DFT results

1. AuIn2 (C2/m), same cell size and shape as CuIn2: PBEsol average nearest-neighbor distance ⟨d_NN⟩ 2.757 Å, avg. NN distance at the Au site (6 neighbors) 2.764 Å
2. layered LiTiO2 (R-3m), +1.6% uniaxial strain along [1-100], other dimensions held: PBEsol average nearest-neighbor distance ⟨d_NN⟩ 2.060 Å, minimum first-shell coordination distance d_min of O 2.045 Å, longest O–X distance (X = first-shell neighbor) 2.133 Å
3. AgYS2 (R-3m), same cell size and shape as NaYS2: PBEsol average nearest-neighbor distance ⟨d_NN⟩ 2.781 Å, avg. NN distance at the Ag site (6 neighbors) 2.859 Å
4. cubic BaZrO3, same cell size and shape as SrZrO3: PBEsol average nearest-neighbor distance ⟨d_NN⟩ 2.236 Å, avg. NN distance at the Ba site (12 neighbors) 2.921 Å
5. PbZn5S3Se3 (P3m1), on the lattice of CdZn5S3Se3: PBE average nearest-neighbor distance ⟨d_NN⟩ 2.404 Å, avg. NN distance at the Pb site (4 neighbors) 2.773 Å
6. ordered CuIn0.5Ga0.5Se2 (I-4), shear strain of +4.5% between the [001] and [100] directions: PBEsol average nearest-neighbor distance ⟨d_NN⟩ 2.423 Å, minimum first-shell coordination distance d_min of Ga 2.442 Å, longest Ga–X distance (X = first-shell neighbor) 2.467 Å
7. In5PSb4 (R3m), +2.25% shear strain between [0001] and [1-100]: PBE average nearest-neighbor distance ⟨d_NN⟩ 2.779 Å, minimum first-shell coordination distance d_min of P 2.591 Å, longest P–X distance (X = first-shell neighbor) 2.753 Å
8. HfTaZr2Si4 (Pmmm), same cell size and shape as HfTaTi2Si4: PBE average nearest-neighbor distance ⟨d_NN⟩ 2.631 Å, avg. NN distance at the Zr site (12 neighbors) 2.833 Å
9. RbNa5S6 (Amm2), +3% biaxial strain in the (010) plane, other dimensions held: LDA average nearest-neighbor distance ⟨d_NN⟩ 2.509 Å, minimum first-shell coordination distance d_min of S 2.124 Å, longest S–X distance (X = first-shell neighbor) 2.151 Å
10. MnFeCoNi (P4mm), on the lattice of MnFePdNi: PBEsol average nearest-neighbor distance ⟨d_NN⟩ 2.536 Å, avg. NN distance at the Co site (12 neighbors) 2.588 Å
11. AgGaSSe, nanosheet, same cell size and shape as InGaSSe: PBEsol average nearest-neighbor distance ⟨d_NN⟩ 2.385 Å, vertical distance between the top and bottom atoms 4.357 Å, avg. NN distance at the Ag site (4 neighbors) 2.346 Å
12. V3Mn3Sn2 (P-6m2), +1.6% biaxial strain in the (0001) plane, other dimensions held: PBEsol average nearest-neighbor distance ⟨d_NN⟩ 2.543 Å, minimum first-shell coordination distance d_min of V 2.452 Å, longest V–X distance (X = first-shell neighbor) 3.131 Å
13. MoS2, sheet, +1% uniaxial strain along a shortest lattice vector, other dimensions held: PBE average nearest-neighbor distance ⟨d_NN⟩ 2.411 Å, vertical distance between the top and bottom atoms 3.115 Å, minimum first-shell coordination distance d_min of S 2.411 Å, longest S–X distance (X = first-shell neighbor) 2.418 Å
14. Heusler Ru2FeSi, same cell size and shape as Ru2GeSi: PBE average nearest-neighbor distance ⟨d_NN⟩ 2.588 Å, avg. NN distance at the Fe site (8 neighbors) 2.588 Å
15. Zn2Sc3AlO8 (R-3m), under biaxial strain of +2% in the (0001) plane, other dimensions fixed: PBEsol average nearest-neighbor distance ⟨d_NN⟩ 2.005 Å, minimum first-shell coordination distance d_min of Al 1.987 Å, longest Al–X distance (X = first-shell neighbor) 1.987 Å
16. Hf3TiO8 (P-4m2), on the lattice of Hf3ZrO8: PBEsol average nearest-neighbor distance ⟨d_NN⟩ 2.028 Å, avg. NN distance at the Ti site (4 neighbors) 1.994 Å
17. ordered Ge0.75Si0.25O2 (P2), shear strain of +4.5% between the [001] and [010] directions: PBE average nearest-neighbor distance ⟨d_NN⟩ 1.838 Å, minimum first-shell coordination distance d_min of O 1.777 Å, longest O–X distance (X = first-shell neighbor) 2.030 Å
18. Fe2Pt3Ni (P2/m), shear strain of +3% between the [001] and [010] directions: PBE average nearest-neighbor distance ⟨d_NN⟩ 2.636 Å, minimum first-shell coordination distance d_min of Ni 2.656 Å, longest Ni–X distance (X = first-shell neighbor) 2.727 Å
19. NiTe (P63/mmc), on the lattice of TiTe: PBE average nearest-neighbor distance ⟨d_NN⟩ 2.801 Å, avg. NN distance at the Ni site (6 neighbors) 2.801 Å
20. Zr4Se5S3 (Cm), on the lattice of Mo4Se5S3: r2SCAN+D3(BJ) average nearest-neighbor distance ⟨d_NN⟩ 2.489 Å, avg. NN distance at the Zr site (6 neighbors) 2.573 Å
21. TaWMoN3 (R3), under biaxial strain of +4.5% in the (0001) plane, other dimensions fixed: r2SCAN average nearest-neighbor distance ⟨d_NN⟩ 2.243 Å, minimum first-shell coordination distance d_min of W 2.237 Å, longest W–X distance (X = first-shell neighbor) 2.275 Å
22. CdBrI, nanosheet, under an in-plane biaxial strain of +0.8%: PBEsol average nearest-neighbor distance ⟨d_NN⟩ 2.861 Å, vertical distance between the top and bottom atoms 3.224 Å, minimum first-shell coordination distance d_min of I 2.953 Å, longest I–X distance (X = first-shell neighbor) 2.953 Å
23. LaGeAlTiO6 (F-43m), same cell size and shape as LaSnAlTiO6: PBEsol average nearest-neighbor distance ⟨d_NN⟩ 2.061 Å, avg. NN distance at the Ge site (12 neighbors) 2.711 Å
24. ordered Sc0.75In0.25N (P2_1/m), +1.5% [100] uniaxial strain, lateral dimensions fixed: r2SCAN average nearest-neighbor distance ⟨d_NN⟩ 2.254 Å, minimum first-shell coordination distance d_min of In 2.316 Å, longest In–X distance (X = first-shell neighbor) 2.367 Å
25. GaN, -1.5% [0001] uniaxial strain, lateral dimensions fixed: PBEsol average nearest-neighbor distance ⟨d_NN⟩ 1.937 Å, minimum first-shell coordination distance d_min of Ga 1.937 Å, longest Ga–X distance (X = first-shell neighbor) 1.938 Å
26. zinc-blende ZnS (F-43m), +1.5% uniaxial strain along [111], other dimensions held: PBEsol average nearest-neighbor distance ⟨d_NN⟩ 2.330 Å, minimum first-shell coordination distance d_min of Zn 2.330 Å, longest Zn–X distance (X = first-shell neighbor) 2.339 Å
27. VGeSi (Fdd2), +1.5% uniaxial strain along [100], other dimensions held: r2SCAN average nearest-neighbor distance ⟨d_NN⟩ 2.510 Å, minimum first-shell coordination distance d_min of Ge 2.502 Å, longest Ge–X distance (X = first-shell neighbor) 2.797 Å
28. wurtzite InN (P63mc), +1.5% shear strain between [11-20] and [0001]: PBEsol average nearest-neighbor distance ⟨d_NN⟩ 2.155 Å, minimum first-shell coordination distance d_min of In 2.155 Å, longest In–X distance (X = first-shell neighbor) 2.165 Å
29. MnNiAgCd (P4mm), on the lattice of MnNiAgGa: PBE average nearest-neighbor distance ⟨d_NN⟩ 2.620 Å, avg. NN distance at the Cd site (12 neighbors) 2.740 Å
30. ordered HgS0.5Se0.5 (R3m), same cell size and shape as Cd2SSe: PBEsol average nearest-neighbor distance ⟨d_NN⟩ 2.552 Å, avg. NN distance at the Hg site (4 neighbors) 2.583 Å
31. NaMnAs (P4/nmm), under biaxial strain of +2.4% in the (110) plane, other dimensions fixed: PBEsol average nearest-neighbor distance ⟨d_NN⟩ 2.681 Å, minimum first-shell coordination distance d_min of Na 3.045 Å, longest Na–X distance (X = first-shell neighbor) 3.627 Å
32. Sn3GeO4 (P21), -3% biaxial strain in the (010) plane, other dimensions held: rev-vdW-DF2 average nearest-neighbor distance ⟨d_NN⟩ 2.040 Å, minimum first-shell coordination distance d_min of Ge 1.925 Å, longest Ge–X distance (X = first-shell neighbor) 1.958 Å